Calculated properties

| compound | symmetry | system | method | density of states within about 0.4 eV of the Fermi energy [states/eV per atom] |
|---|---|---|---|---|
| Ta2As3P | C2/m | Sb substituting for As (8-fold site), 1 in 18 | SCAN+rVV10 | 0.131 |